Computed values

formula; space group; system; theory; remark; result
R-Nb2O5; -; Ti-for-Nb substitution, Δμ at the growth limit of lowest defect ΔH_f; r²SCAN with HSE06 band edges; further charges may be stable; "formation energy at the VBM for charge state +2 -0.38 eV; formation energy at the VBM for charge state +1 0.66 eV; formation energy at the VBM for charge state 0 1.93 eV; formation energy at the VBM for charge state -1 2.90 eV"
nickel gold nitride (Ni3AuN); Pmmm, no. 47; 197Au Mössbauer spectrum; r2SCAN; -; "Mössbauer quadrupole splitting of gold -0.38 mm/s; V_zz(Au) -3.52 ×10²¹ V/m²; Au-site field-gradient asymmetry parameter 0.20"
Rb6AlSb3; P21/m; holes; r²SCAN + SOC; The undoped crystal's own electrons and holes change the coefficient by 10 μV/K or more up to 10¹⁸ per cm³ at 600 K and up to 10¹⁹ at 900 K, and the second set's often at heavier doping and lower temperature too. Those values, of which some even have their sign reversed, hang on the gap, and on giving electrons and holes the same relaxation time. r2SCAN usually makes a gap too narrow. HSE06 gives these bands a gap of 0.89 eV; thermopower S with 1e+21 carriers/cm³ at 300 K 16 μV/K
Hf3GeO8; P-43m, no. 215; N-for-O substitution, 4e position (0.2, 0.2, 0.2), grown under conditions most conducive to this defect; r²SCAN with HSE06 band edges; -; formation energy at the VBM for charge state +2 0.20 eV
calcium copper rhodium oxide (Ca2CuRh3O8); Cm, no. 8; -; r2SCAN; -; "Ca a-axis RMS displacement at 298 K 0.093 Å; rms vibrational amplitude of Ca in the b direction at 298 K 0.091 Å; u_rms,∥c(Ca, 298 K) 0.080 Å; Cu a-axis RMS displacement at 298 K 0.087 Å; rms vibrational amplitude of Cu in the b direction at 298 K 0.070 Å; u_rms,∥c(Cu, 298 K) 0.100 Å"
rubidium manganese sulfide (Rb2MnS2); Ibam, no. 72; -; r²SCAN + SOC; -; "m_orb(Mn) for M ∥ a 0.006 μB; Mn orbital moment for magnetization along the b axis 0.006 μB"
MnP2O6; C2/c, no. 15; at T = 300 K; r²SCAN+U; -; "four-phonon percentage of the total scattering rate of heat-carrying phonons 29; coherences' conductivity κ_C as a percentage of total lattice thermal conductivity 38"
Cu2HgSiTe3S; Cm, no. 8; H interstitial; HSE06; -; "(+1/-1) transition level above the valence band 0.52 eV; (+1/-1) transition level below the conduction band 0.26 eV"
Pd5AuSn3 intermetallic; P63/mcm, no. 193; -; r2SCAN; -; "V_zz(Au) -13.3 ×10²¹ V/m²; Au-site field-gradient asymmetry parameter 0.00; absolute value of eQV_zz/h at the gold nucleus 176 MHz; position of the highest-frequency peak in the gold NQR spectrum 88.1 MHz"
zirconium iridium carbide (Zr4IrC2); Cmcm, no. 63; 193Ir Mössbauer spectrum; r2SCAN; -; "Mössbauer quadrupole splitting of iridium -5.86 mm/s; V_zz(Ir) -35.4 ×10²¹ V/m²; Ir-site field-gradient asymmetry parameter 0.68"
monoclinic Ba2TiO4; -; Ba self-interstitial, Δμ at the growth limit of lowest defect ΔH_f; r²SCAN with HSE06 band edges; further charges may be stable; defect formation energy with E_F halfway between the VBM and CBM 0.55 eV
Hf2Cr3Fe intermetallic; C2/m, no. 12; -; r2SCAN; -; "elastic constant C15 -7.1 GPa; elastic constant C25 -9.9 GPa"
cesium lithium niobium sulfide (Cs2LiNbS4); P-1, no. 2; neutral S monovacancy, 2i site at (0.38, 0.06, 0.83), S-rich conditions; r²SCAN+rVV10; -; E_form 3.89 eV
cesium thallium telluride (Cs6TlTe4); P63mc, no. 186; -; r²SCAN+rVV10; -; "cesium 5p occupation number per atom 6.0; occupied Cs 5p band centre relative to the VBM -9.48 eV; thallium 6s occupation number per atom 1.7; occupied Tl 6s band centre relative to the VBM -5.47 eV; thallium 6p occupation number per atom 1.5; tellurium 5s occupation number per atom 1.8"
CsAu(IO3)4; C2, no. 5; 197Au Mössbauer spectrum; r2SCAN; -; "Mössbauer quadrupole splitting of gold 1.38 mm/s; V_zz(Au) 12.9 ×10²¹ V/m²; Au-site field-gradient asymmetry parameter 0.24"
La6PdAl2 intermetallic; P-62m, no. 189; -; r2SCAN; -; "V_zz(Pd) 12.3 ×10²¹ V/m²; Pd-site field-gradient asymmetry parameter 0.02; absolute value of eQV_zz/h at the palladium nucleus 197 MHz; position of the highest-frequency peak in the palladium NQR spectrum 59.0 MHz; V_zz(Al) 2.88 ×10²¹ V/m²; Al-site field-gradient asymmetry parameter 0.07"
Ba8RhPdPt2; Cmmm; -; r2SCAN; -; "V_zz(Pt) -5.40 ×10²¹ V/m²; Pt-site field-gradient asymmetry parameter 0.82"
rubidium bismuth fluoride (Rb3BiF7); Cm, no. 8; -; r²SCAN shifted to the HSE06 gap; -; "refractive index (589 nm, nearly ⊥ ab plane) 1.49; n_b(589 nm) 1.51; n (λ = 589 nm, E at 9° to a) 1.52"
lanthanum silver silicide (La2AgSi2); C2/m, no. 12; -; r2SCAN; -; cell volume per atom 24.6 A^3/atom
sulvanite-type Cu3NbS4; -; based on the r2SCAN crystal structure; G0W0 from PBE; -; theoretical electronic band gap 2.80 eV
amorphous Ta2O5; -; Ag on Ta's site; HSE06; "this method missed its lab check; a learned potential made the glass"; "standard deviation of the vertical -1 → -2 trap level above the valence band edge, taken over sites 0.89 eV; standard deviation of the vertical -2 → -1 trap level above the valence band edge, taken over sites 0.59 eV; standard deviation of the vertical -3 → -2 trap level above the valence band edge, taken over sites 0.31 eV; standard deviation of the vertical -3 → -4 trap level above the valence band edge, taken over sites 0.40 eV; standard deviation of the vertical -4 → -3 trap level above the valence band edge, taken over sites 0.20 eV"
KAu2SbS4; I222, no. 23; -; r²SCAN+rVV10; -; "absolute value of eQV_zz/h at the gold nucleus 626 MHz; position of the highest-frequency peak in the gold NQR spectrum 314 MHz"
Sc2OsTl intermetallic; P4/mmm, no. 123; -; r2SCAN; -; "absolute value of eQV_zz/h at the osmium nucleus 432 MHz; position of the highest-frequency peak in the osmium NQR spectrum 216 MHz"
ε-Cu3Sb; Pmmn, no. 59; neutral Sb monovacancy, Sb-rich growth conditions; r2SCAN; -; E_form -0.39 eV